With HSE, we obtain for BaNiSn2 in Cmcm a bulk modulus of 58 GPa.
Calculations on LiLuNiGe in F-43m with MACE-MPA-0 (machine-learned potential) yield a bulk modulus of 105 GPa.
Calculations on the tungsten arsenide WAs in Pnma, no. 62 with HSE yield a bulk modulus of 209 GPa.
Calculations on the cobalt nickel indium antimonide CoNi2InSb in P3m1, no. 156 with PET-OMat-S (machine-learned potential) yield a bulk modulus of 125 GPa.